Simulation summary

Calculations on Au2Ag7 in #162 with MS-B86bl yield an electronic density of states near the Fermi level (within about 0.4 eV) of 0.249 states/eV per atom.
With r²SCAN, we obtain for V2Fe3Pt3 in #21 (remark: doubtful) a net spin moment of 0.7 μB/atom.
Calculations on Pb3Sn2S4Se in #44 with HSE yield a calculated widest DOS gap near the Fermi level EF of 0.271 eV and a calculated HOMO-LUMO energy gap ΔEHL of 0.271 eV.
Calculations on Cs2Br2Cl3F in #156 with HSE yield a ΔEf of -1.3 eV/atom.
With SevenNet-0 (machine-learned potential), we obtain for Ge substituting for Sb (3-fold site) in stibnite Sb2S3 in Pnma (1 in 16) (remark: doubtful: it includes the strain energy of another functional's geometry) a substitutional energy of 0.3 eV.
Calculations on a (110) slab of Ti5In4Al in #123 (t_film = 8.3 Å) with r2SCAN+rVV10 (remark: doubtful: it includes the strain energy of another functional's geometry) yield an E_surf of 1.6 J/m2.
With rev-vdW-DF2, we obtain for a nanosheet of NbOBr2 (niobium oxide dibromide) in #2 (layer number N = 1) (remark: doubtful) a directionally averaged hole effective mass (harmonic mean) of 7.446 mₑ.
Calculations on Au3TaSe4 in #215 with HSE yield a ΔEf of -0.4 eV/atom.